DFT results

compound & symmetry & system & method & DOS within ~0.2 eV of E$_F$ [states/eV per atom] \\
\hline
Mo$_2$Si$_3$Ge & Amm2, no. 38 & (010) surface plane, 9.1 Å film & r2SCAN & 0.398 \\